Relaxed structures from a DFT study of these cases:
- an N dangling bond (backed by three Ga) with Se in place of the N near the interface of Al2O3 on Al0.25Ga0.75N(0001)
- an N dangling bond (backed by three Ga) near the interface of Al2O3 on Al0.25Ga0.75N(0001)

They can include metastable forms and reference structures, such as a clean host or a free molecule. Learned potentials proposed many of the starting structures, and made any amorphous part.

A periodic cell (Al71Ga56H3N74O79Se, charge +3, net moment 1 μB), relaxed in r2SCAN:
284
Lattice="11.4785 0 0 -0.4415 11.47 0 -0.3357 -0.4538 23.5157" pbc="T T T"
N 3.558 0.864 0.022
N 2.559 4.034 0.13
N 10.909 4.848 0.125
N 7.817 5.497 0.086
N 0.813 10.023 0.066
N 8.651 2.407 0.191
N 4.704 6.302 0.217
N 6.902 8.575 0.192
N 6.547 0.132 0.348
N 1.733 7.057 0.279
N 10.018 7.862 0.328
N 3.947 9.322 0.252
N 9.069 10.894 0.347
N 5.58 3.164 0.483
Ga 2.322 2.204 0.74
Al 5.187 1.347 0.83
Ga 10.369 3.099 0.769
Ga 7.397 3.759 0.795
Ga 4.273 4.546 0.846
Ga 1.198 5.25 0.813
Ga 9.543 6.044 0.825
Ga 6.526 6.769 0.805
Ga 2.558 10.602 0.761
Ga 10.921 11.192 0.82
Al 8.274 0.708 0.922
Al 3.47 7.582 0.854
Ga 0.349 8.307 0.858
Ga 8.631 9.08 0.918
Al 5.66 9.811 0.879
N 5.169 1.364 2.744
N 2.162 2.166 2.696
N 10.499 2.973 2.708
N 3.387 7.557 2.741
N 2.543 10.663 2.724
N 10.938 11.354 2.749
N 8.234 0.68 2.799
N 7.404 3.731 2.766
N 4.302 4.498 2.783
N 1.227 5.297 2.763
N 9.597 6.019 2.778
N 6.511 6.796 2.757
N 0.383 8.294 2.799
N 8.713 9.087 2.836
N 5.653 9.884 2.769
Ga 0.359 1.691 3.321
Al 6.508 0.161 3.388
Al 3.427 0.913 3.365
Ga 8.734 2.462 3.398
Ga 5.63 3.188 3.354
Ga 2.525 3.976 3.367
Ga 10.938 4.755 3.389
Ga 7.827 5.521 3.396
Ga 4.744 6.301 3.385
Al 1.673 7.039 3.383
Ga 10.062 7.808 3.396
Ga 6.944 8.574 3.426
Ga 3.858 9.36 3.358
Ga 0.806 10.099 3.4
Ga 9.154 10.882 3.414
N 6.524 0.173 5.289
N 3.394 0.891 5.273
N 0.31 1.72 5.295
N 5.638 3.213 5.306
N 2.535 3.974 5.311
N 10.922 4.707 5.346
N 7.807 5.55 5.341
N 4.79 6.318 5.332
N 1.659 7.034 5.281
N 10.031 7.839 5.346
N 3.832 9.386 5.31
N 0.822 10.123 5.347
N 8.782 2.47 5.359
N 6.986 8.56 5.376
N 9.168 10.839 5.376
Ga 5.162 1.429 5.906
Ga 2.089 2.19 5.945
Al 10.516 2.959 5.945
Ga 7.408 3.741 5.925
Ga 4.31 4.511 5.897
Ga 9.607 6.028 5.928
Al 6.524 6.808 5.927
Ga 3.42 7.58 5.923
Ga 0.343 8.325 5.94
Al 8.731 9.078 5.938
Ga 5.623 9.852 5.919
Al 2.544 10.626 5.934
Ga -0.083 -0.079 5.951
Ga 8.286 0.676 5.951
Ga 1.218 5.258 5.953
N 4.269 4.5 7.837
N 6.531 6.815 7.813
N 8.754 9.093 7.843
N 2.564 10.605 7.836
N -0.051 -0.047 7.924
N 5.148 1.45 7.863
N 2.056 2.229 7.925
N 10.514 2.912 7.863
N 7.437 3.713 7.885
N 1.256 5.23 7.93
N 9.621 6.015 7.87
N 3.432 7.623 7.875
N 0.347 8.319 7.892
N 5.578 9.865 7.872
N 8.288 0.708 7.971
Al 8.768 2.497 8.421
Ga 5.62 3.245 8.429
Ga 4.755 6.301 8.417
Ga 6.96 8.615 8.449
Ga 6.453 0.175 8.453
Ga 3.38 0.921 8.508
Al 0.34 1.693 8.542
Al 2.574 3.972 8.475
Ga 10.92 4.735 8.499
Ga 7.843 5.543 8.465
Ga 1.681 7.057 8.502
Ga 10.066 7.787 8.509
Al 3.848 9.371 8.473
Ga 0.81 10.091 8.538
Ga 9.234 10.852 8.469
N 4.77 6.283 10.338
N 8.794 2.497 10.358
N 5.604 3.274 10.369
N 2.66 3.981 10.386
N 7.822 5.553 10.419
N 6.94 8.708 10.383
N 3.86 9.419 10.368
N 6.46 0.208 10.488
N 3.368 0.887 10.482
N 0.311 1.685 10.497
N 10.886 4.712 10.472
N 1.698 7.041 10.476
N 10.062 7.77 10.459
N 0.836 10.053 10.511
N 9.218 10.892 10.499
Ga 8.275 0.696 10.582
Ga 7.386 3.752 10.882
Ga 1.25 5.214 10.875
Ga 5.108 1.529 11.013
Al 10.501 2.956 11.032
Al 4.382 4.569 10.982
Ga 6.499 6.869 10.961
Ga 3.496 7.601 10.97
Ga 8.741 9.086 11.014
Al 5.59 9.891 11.002
Ga 2.095 2.239 11.063
Ga 0.344 8.257 11.137
Al 2.55 10.591 11.095
Ga -0.031 -0.162 11.211
Ga 9.553 6.018 11.173
O 7.351 3.341 12.707
O 4.764 4.751 12.746
O 1.204 5.013 12.704
O 6.602 7.349 12.726
O 5.346 9.931 12.74
O 4.767 1.987 12.835
O 3.886 7.492 12.771
O 9.056 8.972 12.837
O 10.437 3.013 12.852
O 2.565 10.732 12.886
O 1.891 2.433 12.991
O 9.015 6.099 13.01
O 0.24 7.88 13.035
O -0.292 10.778 13.039
H 8.647 0.452 13.507
Al 5.71 3.359 13.603
Al 8.153 7.637 13.561
Al 8.798 2.973 13.675
Al 0.555 3.611 13.663
Al 5.326 8.305 13.698
Al 4.018 6.044 13.781
Al 0.875 6.391 13.773
Al 4.131 10.73 13.83
Al 3.345 2.133 13.962
Al 10.581 9.134 13.969
O 8.801 1.12 14.194
Al 1.177 11.096 14.179
O -0.329 5.35 14.574
O 2.439 6.16 14.643
O 5.548 0.38 14.805
O 4.239 3.47 14.819
Al 9.38 5.727 14.797
O 6.971 8.585 14.753
O 3.148 0.614 14.931
O 5.122 6.778 14.909
O 4.236 9.304 14.863
O 6.853 2.825 15.033
O 9.64 7.617 14.977
O 0.559 0.759 15.138
O 9.088 3.939 15.054
O 0.736 9.599 15.109
O 9.471 10.189 15.114
Al 10.326 0.388 15.207
O 0.886 3.365 15.393
Al 6.954 1.079 15.496
O 7.557 5.86 15.468
Al 7.995 9.564 15.855
Al 6.521 7.236 15.996
Al 7.546 4.154 16.146
Al 4.469 0.715 16.338
Al -0.098 4.762 16.326
Al 2.368 6.356 16.408
O 7.309 11.108 16.356
Al 0.55 1.973 16.539
O 10.203 1.435 16.575
Al 4.329 3.848 16.552
Al 4.029 9.02 16.553
O 2.521 8.098 16.733
O 9.754 5.707 16.793
O 0.74 6.182 16.843
Al 0.985 9.091 16.778
Al 9.661 7.492 16.915
O 3.737 2.245 17.023
O 7.991 8.178 16.964
O 6.086 1.332 17.063
O 5.938 4.437 17.091
O 5.326 7.958 17.209
O 3.252 5.087 17.261
O 10.791 8.815 17.309
O 3.932 10.652 17.293
O -0.195 3.423 17.544
O 8.476 3.736 17.653
Al 7.153 0.304 17.94
Al 9.606 2.417 17.921
O 1.488 1.3 17.981
O 1.556 9.804 18.36
O 8.488 1.14 18.603
Al 3.085 2.175 18.644
Al 9.059 5.281 18.553
Al 5.891 4.628 18.884
O 9.709 7.129 18.85
Al 5.064 7.604 18.933
Al 10.254 9.227 18.993
Al 1.5 -0.115 19.127
O 5.893 10.716 19.076
O 2.081 3.577 19.181
Al 2.918 5.213 19.218
O 4.647 5.931 19.233
O 3.733 8.736 19.249
O 8.647 10.044 19.174
Al 4.069 10.574 19.213
O -0.663 10.947 19.214
O 4.783 3.248 19.306
O 1.667 6.55 19.341
Al 0.246 3.405 19.352
O 3.403 0.57 19.459
O 10.552 2.07 19.451
O 10.599 4.857 19.481
O 7.481 5.137 19.546
Al 1.94 8.354 19.526
Al 9.805 0.417 19.583
Al -0.201 6.583 19.701
Al 7.092 9.61 19.735
O 6.491 8.013 19.799
O 0.107 8.434 19.957
O 1.65 -0.399 20.996
Al 5.155 2.901 21.006
O 3.058 5.028 21.132
O 0.551 3.632 21.202
O 3.994 10.52 21.171
O 9.114 0.526 21.255
O 2.05 8.548 21.345
O 6.563 1.995 21.351
O 5.736 4.615 21.445
O 3.495 2.253 21.466
O 8.875 3.749 21.474
Al 7.539 5.032 21.518
O 10.776 6.299 21.453
O 7.209 9.659 21.504
Al 3.226 0.38 21.55
O 7.986 6.818 21.608
O 4.811 7.533 21.586
O 9.989 9.213 21.611
Al 0.477 9.492 21.629
Al 10.547 4.481 21.726
Al 8.232 2.039 21.813
Al 2.239 3.578 21.763
Al 6.603 7.979 21.756
Al 4.448 5.8 21.872
Al 3.666 8.91 21.898
Al 9.592 7.471 22.016
Al 8.707 10.404 22.039
H 6.22 -0.324 22.838
H 1.359 6.637 22.774
Se 0.012 1.22 23.053

A periodic cell (Al71Ga56H3N74O79Se, charge +4), relaxed in r2SCAN:
284
Lattice="11.4785 0 0 -0.4415 11.47 0 -0.3357 -0.4538 23.5157" pbc="T T T"
N 3.553 0.87 0.021
N 2.564 4.035 0.133
N 10.916 4.849 0.106
N 7.825 5.501 0.122
N 0.82 10.033 0.064
N 8.657 2.41 0.184
N 4.711 6.3 0.224
N 6.909 8.576 0.196
N 3.948 9.327 0.246
N 6.546 0.138 0.338
N 1.737 7.064 0.275
N 10.025 7.86 0.33
N 9.076 10.893 0.34
N 5.585 3.168 0.449
Ga 2.329 2.209 0.738
Al 5.195 1.373 0.802
Ga 10.365 3.113 0.758
Ga 7.37 3.749 0.757
Ga 4.3 4.527 0.827
Ga 1.203 5.255 0.798
Ga 9.551 6.046 0.819
Ga 6.524 6.775 0.801
Al 3.476 7.587 0.846
Ga 0.354 8.314 0.85
Ga 2.566 10.608 0.752
Ga 10.923 11.194 0.812
Al 8.274 0.706 0.902
Ga 8.634 9.08 0.908
Al 5.658 9.818 0.864
N 5.169 1.368 2.735
N 2.16 2.168 2.695
N 10.5 2.977 2.695
N 3.39 7.56 2.74
N 2.546 10.663 2.721
N 10.943 11.357 2.74
N 8.237 0.678 2.781
N 7.397 3.732 2.76
N 4.302 4.496 2.792
N 1.226 5.3 2.757
N 9.602 6.02 2.778
N 6.513 6.799 2.764
N 0.385 8.298 2.796
N 8.716 9.085 2.83
N 5.655 9.883 2.758
Ga 0.363 1.69 3.321
Ga 5.624 3.178 3.346
Al 6.51 0.159 3.37
Al 3.429 0.913 3.36
Ga 8.741 2.453 3.378
Ga 2.521 3.976 3.361
Ga 10.945 4.753 3.389
Ga 7.831 5.519 3.386
Ga 4.74 6.301 3.378
Al 1.676 7.041 3.38
Ga 10.068 7.812 3.393
Ga 6.945 8.582 3.421
Ga 3.862 9.362 3.354
Ga 0.811 10.103 3.398
Ga 9.161 10.883 3.401
N 6.519 0.172 5.264
N 3.396 0.893 5.267
N 0.307 1.719 5.288
N 8.779 2.473 5.328
N 5.64 3.21 5.301
N 2.536 3.974 5.306
N 10.923 4.705 5.344
N 7.809 5.543 5.334
N 4.788 6.313 5.328
N 1.658 7.033 5.279
N 10.03 7.837 5.344
N 3.834 9.385 5.307
N 0.819 10.123 5.343
N 6.984 8.562 5.371
N 9.169 10.838 5.352
Ga 8.281 0.675 5.934
Ga 5.165 1.421 5.913
Ga 2.086 2.185 5.95
Ga 7.41 3.732 5.932
Ga 4.31 4.505 5.902
Ga 9.608 6.029 5.933
Al 6.524 6.81 5.921
Ga 3.417 7.583 5.925
Ga 0.343 8.328 5.945
Al 8.729 9.088 5.938
Ga 5.622 9.862 5.926
Al 2.542 10.628 5.936
Ga 11.386 -0.079 5.957
Al 10.508 2.956 5.952
Ga 1.215 5.258 5.962
N 4.27 4.49 7.834
N 6.535 6.802 7.806
N 8.757 9.092 7.839
N 2.566 10.601 7.83
N -0.055 -0.057 7.919
N 8.291 0.697 7.891
N 5.163 1.437 7.858
N 2.058 2.221 7.919
N 10.503 2.899 7.861
N 7.444 3.694 7.879
N 1.251 5.222 7.927
N 9.62 6.01 7.87
N 3.433 7.617 7.869
N 0.35 8.311 7.889
N 5.59 9.869 7.875
Ga 5.629 3.229 8.443
Ga 4.756 6.291 8.42
Ga 6.505 0.188 8.501
Ga 3.394 0.916 8.518
Al 8.758 2.443 8.464
Al 2.572 3.96 8.486
Ga 10.913 4.712 8.516
Ga 7.844 5.517 8.479
Ga 1.681 7.046 8.515
Ga 10.065 7.788 8.519
Ga 6.965 8.607 8.454
Al 3.854 9.37 8.481
Ga 0.811 10.089 8.545
Ga 9.203 10.88 8.498
Al 0.338 1.684 8.553
N 4.772 6.275 10.33
N 8.784 2.444 10.356
N 5.609 3.264 10.367
N 2.657 3.974 10.388
N 7.819 5.53 10.418
N 6.945 8.689 10.38
N 3.86 9.408 10.366
N 6.474 0.201 10.471
N 3.37 0.885 10.477
N 0.31 1.673 10.494
N 10.88 4.691 10.476
N 1.7 7.025 10.476
N 10.073 7.751 10.459
N 0.853 10.035 10.5
N 9.232 10.868 10.455
Ga 7.405 3.712 10.912
Ga 1.242 5.197 10.898
Ga 8.28 0.677 11.031
Ga 5.117 1.514 11.033
Al 4.386 4.557 10.99
Ga 6.502 6.852 10.974
Ga 3.497 7.599 10.988
Ga 8.747 9.096 11.021
Al 5.595 9.898 11.004
Ga 2.089 2.226 11.081
Al 10.471 2.925 11.057
Al 2.557 10.593 11.115
Ga -0.044 -0.181 11.207
Ga 9.549 6.003 11.193
Ga 0.349 8.256 11.165
H 8.39 0.557 12.599
O 7.355 3.344 12.728
O 4.781 4.773 12.729
O 1.188 4.996 12.718
O 6.606 7.343 12.725
O 5.336 9.906 12.731
O 4.74 2.025 12.832
O 3.882 7.468 12.776
O 9.077 8.945 12.824
O 10.419 2.985 12.868
O 2.583 10.76 12.894
O 1.871 2.425 12.986
O 9.02 6.104 13.004
O 0.248 7.871 13.04
O -0.246 10.726 12.99
Al 5.705 3.386 13.61
Al 8.159 7.634 13.577
Al 8.777 2.875 13.743
Al 0.523 3.58 13.676
Al 5.323 8.296 13.706
Al 4.009 6.018 13.803
Al 0.866 6.379 13.786
Al 4.153 10.736 13.832
Al 3.324 2.163 13.975
Al 10.588 9.166 13.977
Al 1.152 11.141 14.187
O 8.698 1.25 14.515
O -0.336 5.348 14.59
O 2.427 6.168 14.658
O 6.972 8.571 14.748
O 5.566 0.398 14.789
O 4.156 3.558 14.795
Al 9.369 5.711 14.795
O 5.121 6.772 14.911
O 4.237 9.305 14.861
O 3.123 0.658 14.955
O 9.639 7.608 14.976
O 0.451 0.785 15.069
O 6.728 2.91 15.052
O 9.064 3.951 15.058
O 0.744 9.631 15.112
O 9.478 10.188 15.108
Al 10.174 0.438 15.229
Al 7.057 1.087 15.411
O 0.867 3.351 15.407
O 7.562 5.877 15.467
Al 8.001 9.556 15.844
Al 6.523 7.237 16.003
Al 7.523 4.159 16.134
Al 4.535 0.744 16.318
Al -0.102 4.743 16.332
Al 2.361 6.363 16.423
O 7.292 11.044 16.395
Al 0.528 1.933 16.533
Al 4.339 3.877 16.532
Al 4.03 9.037 16.552
O 10.267 1.325 16.734
O 2.518 8.108 16.745
O 9.758 5.704 16.809
Al 0.991 9.119 16.773
O 0.741 6.153 16.877
Al 9.662 7.49 16.902
O 6.147 1.357 17.013
O 3.791 2.267 17.026
O 7.995 8.171 16.968
O 5.93 4.492 17.102
O 5.32 7.962 17.21
O 3.259 5.103 17.283
O 10.805 8.802 17.308
O 3.948 10.674 17.29
O -0.209 3.42 17.562
O 8.467 3.734 17.658
Al 7.158 0.309 17.917
Al 9.594 2.41 17.949
O 1.514 1.305 17.971
O 1.567 9.817 18.364
Al 9.068 5.276 18.54
Al 3.099 2.178 18.625
O 8.464 1.147 18.654
Al 5.89 4.63 18.881
O 9.716 7.122 18.862
Al 5.066 7.607 18.928
Al 10.264 9.232 18.978
Al 1.506 -0.102 19.121
O 5.896 10.732 19.082
O 2.095 3.572 19.2
Al 2.924 5.217 19.213
O 8.665 10.039 19.212
Al 4.08 10.588 19.197
O -0.651 10.948 19.22
O 4.805 3.253 19.338
Al 0.254 3.39 19.348
O 4.654 5.938 19.27
O 3.742 8.745 19.267
O 1.673 6.555 19.351
O 3.409 0.581 19.475
O 10.546 2.074 19.49
O 10.594 4.846 19.527
Al 1.947 8.362 19.516
Al 9.81 0.412 19.576
O 7.484 5.139 19.55
Al -0.191 6.589 19.695
Al 7.09 9.62 19.727
O 6.493 8.017 19.804
O 0.112 8.444 19.957
O 1.649 -0.387 21.004
Al 5.163 2.905 21.038
O 3.06 5.036 21.145
O 0.56 3.62 21.212
O 4.004 10.532 21.18
O 9.136 0.525 21.269
O 2.051 8.553 21.346
O 6.573 1.987 21.367
Al 3.233 0.387 21.524
O 3.5 2.255 21.483
O 8.871 3.756 21.482
O 5.754 4.622 21.475
Al 7.545 5.035 21.457
O 10.798 6.313 21.461
O 7.206 9.659 21.508
O 7.989 6.81 21.624
O 4.818 7.54 21.605
O 10.001 9.208 21.632
Al 0.48 9.494 21.607
Al 2.248 3.578 21.746
Al 10.553 4.492 21.668
Al 6.605 7.98 21.738
Al 8.252 2.036 21.789
Al 4.456 5.806 21.859
Al 3.67 8.919 21.88
Al 9.601 7.472 22.007
Al 8.712 10.395 22.022
H 6.216 -0.321 22.826
H 1.364 6.646 22.769
Se 0.017 1.225 23.04

A periodic cell (Al71Ga56H3N74O79Se), relaxed in r2SCAN:
284
Lattice="11.4785 0 0 -0.4415 11.47 0 -0.3357 -0.4538 23.5157" pbc="T T T"
N 3.554 0.859 0.018
N 5.558 3.185 0.053
N 2.557 4.038 0.134
N 10.922 4.859 0.128
N 7.828 5.503 0.079
N 0.823 10.023 0.069
N 8.654 2.412 0.159
N 4.713 6.303 0.21
N 6.905 8.586 0.188
N 6.546 0.153 0.322
N 1.74 7.06 0.285
N 10.027 7.861 0.335
N 3.949 9.32 0.258
N 9.075 10.893 0.338
Al 5.206 1.452 0.733
Ga 2.328 2.208 0.727
Ga 7.31 3.735 0.699
Ga 10.355 3.112 0.755
Ga 4.333 4.491 0.782
Ga 1.213 5.248 0.817
Ga 9.543 6.038 0.824
Ga 6.528 6.77 0.79
Ga 2.572 10.611 0.763
Ga 10.928 11.195 0.81
Al 8.277 0.718 0.891
Al 3.482 7.572 0.853
Ga 0.358 8.31 0.861
Ga 8.635 9.081 0.911
Al 5.66 9.832 0.865
N 5.174 1.392 2.68
N 2.162 2.169 2.69
N 10.499 2.978 2.694
N 7.387 3.732 2.7
N 4.312 4.495 2.742
N 6.514 6.801 2.748
N 3.39 7.558 2.741
N 2.549 10.666 2.725
N 10.942 11.357 2.74
N 8.235 0.684 2.769
N 1.231 5.3 2.768
N 9.599 6.019 2.777
N 0.387 8.297 2.803
N 8.714 9.088 2.828
N 5.655 9.892 2.754
Al 6.499 0.181 3.35
Al 3.446 0.926 3.341
Ga 0.36 1.697 3.315
Ga 5.631 3.194 3.332
Ga 8.72 2.476 3.362
Ga 2.544 3.98 3.351
Ga 10.941 4.753 3.387
Ga 7.821 5.505 3.37
Ga 4.746 6.287 3.366
Al 1.678 7.041 3.386
Ga 10.061 7.808 3.395
Ga 6.942 8.579 3.418
Ga 3.865 9.361 3.354
Ga 0.81 10.106 3.401
Ga 9.152 10.889 3.399
N 6.518 0.177 5.249
N 3.402 0.894 5.256
N 0.309 1.721 5.287
N 8.78 2.475 5.318
N 5.641 3.212 5.289
N 2.54 3.974 5.301
N 10.923 4.704 5.345
N 7.806 5.544 5.323
N 4.791 6.314 5.321
N 1.662 7.033 5.282
N 10.031 7.838 5.344
N 3.836 9.385 5.305
N 0.823 10.125 5.345
N 9.169 10.838 5.35
N 6.985 8.561 5.368
Ga 8.282 0.679 5.931
Ga 5.172 1.428 5.909
Ga 2.091 2.188 5.94
Al 10.504 2.954 5.945
Ga 7.412 3.733 5.925
Ga 4.316 4.505 5.897
Ga 9.602 6.024 5.928
Al 6.527 6.805 5.92
Ga 3.425 7.58 5.924
Ga 0.344 8.325 5.944
Al 8.731 9.085 5.938
Ga 5.629 9.867 5.923
Al 2.549 10.63 5.929
Ga 11.388 -0.079 5.956
Ga 1.219 5.252 5.956
N 4.269 4.494 7.837
N 6.534 6.807 7.806
N 8.753 9.097 7.833
N 2.567 10.606 7.828
N -0.057 -0.05 7.917
N 8.286 0.705 7.889
N 5.159 1.444 7.858
N 2.056 2.226 7.92
N 10.5 2.901 7.857
N 7.44 3.697 7.877
N 1.251 5.224 7.93
N 9.618 6.01 7.869
N 3.432 7.623 7.875
N 0.348 8.315 7.891
N 5.584 9.875 7.869
Ga 5.629 3.234 8.444
Ga 4.758 6.298 8.42
Ga 6.963 8.618 8.447
Ga 6.502 0.192 8.507
Ga 3.394 0.921 8.513
Al 0.331 1.687 8.545
Al 8.751 2.446 8.468
Al 2.572 3.967 8.482
Ga 10.907 4.716 8.509
Ga 7.841 5.522 8.475
Ga 1.679 7.052 8.512
Ga 10.058 7.792 8.512
Al 3.855 9.378 8.477
Ga 0.807 10.095 8.539
Ga 9.196 10.884 8.504
N 4.768 6.278 10.338
N 8.781 2.464 10.352
N 5.606 3.27 10.38
N 2.655 3.978 10.392
N 7.814 5.535 10.422
N 6.939 8.697 10.38
N 3.856 9.414 10.372
N 9.216 10.883 10.45
N 6.462 0.205 10.468
N 3.368 0.89 10.484
N 0.305 1.681 10.495
N 10.878 4.694 10.481
N 1.694 7.028 10.485
N 10.063 7.758 10.458
N 0.851 10.045 10.504
Ga 7.409 3.713 10.921
Ga 1.237 5.199 10.893
Ga 5.125 1.513 11.032
Al 4.385 4.561 10.988
Ga 6.504 6.863 10.963
Ga 3.496 7.598 10.978
Ga 8.749 9.107 11.005
Al 5.597 9.907 10.994
Ga 8.281 0.682 11.07
Ga 2.086 2.229 11.071
Al 10.461 2.929 11.051
Ga 0.341 8.256 11.148
Al 2.554 10.598 11.115
Ga -0.059 -0.184 11.189
Ga 9.543 6.008 11.178
H 8.31 0.683 12.604
O 4.749 4.765 12.747
O 1.17 4.991 12.722
O 6.603 7.339 12.729
O 5.341 9.905 12.733
O 7.344 3.364 12.754
O 3.877 7.478 12.78
O 9.072 8.96 12.826
O 4.738 2.024 12.851
O 10.412 2.975 12.876
O 2.594 10.782 12.909
O 1.873 2.425 12.992
O 9.009 6.105 13.01
O 0.238 7.874 13.048
O -0.242 10.728 12.992
Al 5.697 3.388 13.627
Al 8.162 7.644 13.559
Al 0.517 3.568 13.676
Al 5.326 8.29 13.699
Al 8.768 2.85 13.754
Al 3.995 6.03 13.803
Al 0.842 6.373 13.786
Al 4.172 10.736 13.836
Al 3.323 2.169 13.989
Al 10.579 9.19 13.953
Al 1.147 11.155 14.188
O 8.699 1.281 14.629
O -0.358 5.344 14.595
O 2.412 6.168 14.653
O 5.555 0.4 14.817
O 4.148 3.547 14.838
Al 9.34 5.702 14.8
O 6.971 8.561 14.754
O 5.108 6.771 14.918
O 4.247 9.305 14.867
O 3.107 0.688 14.994
O 9.611 7.601 14.987
O 0.45 0.801 15.065
O 6.691 2.912 15.087
O 9.034 3.95 15.059
O 0.754 9.646 15.118
O 9.482 10.195 15.121
Al 10.177 0.448 15.267
Al 7.052 1.087 15.44
O 0.87 3.355 15.409
O 7.528 5.85 15.521
Al 8.007 9.546 15.845
Al 6.516 7.234 16.011
Al 7.502 4.138 16.182
Al -0.11 4.744 16.335
Al 4.52 0.756 16.356
Al 2.36 6.355 16.421
O 7.271 11.013 16.412
Al 0.567 1.929 16.561
Al 4.35 3.869 16.581
Al 4.035 9.033 16.559
O 2.522 8.102 16.73
O 10.324 1.287 16.788
O 9.75 5.698 16.818
Al 0.995 9.112 16.77
O 0.738 6.158 16.865
Al 9.655 7.481 16.91
O 6.154 1.343 17.042
O 7.99 8.168 16.977
O 3.817 2.272 17.12
O 5.931 4.426 17.224
O 5.317 7.949 17.218
O 3.265 5.115 17.288
O 10.81 8.792 17.299
O 3.958 10.664 17.298
O -0.2 3.417 17.559
O 8.49 3.71 17.668
Al 7.168 0.293 17.936
O 1.53 1.313 17.995
Al 9.619 2.396 17.956
O 1.569 9.803 18.356
O 8.492 1.121 18.639
Al 9.067 5.259 18.554
Al 3.247 2.23 18.793
O 9.722 7.138 18.861
Al 5.068 7.582 18.938
Al 5.88 4.549 19.044
Al 10.277 9.218 18.976
Al 1.528 -0.097 19.107
O 5.908 10.706 19.09
O 2.096 3.591 19.202
Al 2.922 5.217 19.244
O 8.678 10.022 19.193
Al 4.094 10.571 19.217
O -0.634 10.935 19.204
O 4.644 5.921 19.296
O 3.744 8.731 19.255
Al 0.266 3.393 19.35
O 1.678 6.559 19.351
O 3.421 0.534 19.476
O 10.557 2.076 19.5
O 4.765 3.205 19.523
O 10.617 4.862 19.491
Al 1.95 8.362 19.524
Al 9.835 0.401 19.57
O 7.516 5.127 19.575
Al -0.191 6.584 19.694
Al 7.111 9.596 19.72
O 6.498 8.002 19.799
O 0.121 8.437 19.958
O 1.202 11.054 20.992
O 6.673 2.004 21.209
O 0.551 3.632 21.209
O 3.046 5.041 21.172
O 4.002 10.514 21.191
O 9.172 0.509 21.255
O 2.058 8.542 21.35
O 3.384 2.205 21.442
Al 5.192 2.864 21.404
O 5.78 4.68 21.428
Al 3.203 0.366 21.54
O 8.916 3.768 21.486
Al 7.574 5.046 21.513
O 10.802 6.311 21.459
O 7.225 9.656 21.494
O 8.01 6.838 21.611
O 4.821 7.553 21.594
O 10.013 9.208 21.628
Al 0.483 9.486 21.624
Al 10.568 4.495 21.723
Al 8.288 2.037 21.767
Al 2.23 3.57 21.764
Al 6.614 7.983 21.752
Al 4.46 5.815 21.858
Al 3.67 8.912 21.906
Al 9.613 7.474 22.021
Al 8.725 10.396 22.029
H 6.233 -0.32 22.811
H 1.367 6.632 22.779
Se 0.012 1.225 23.057
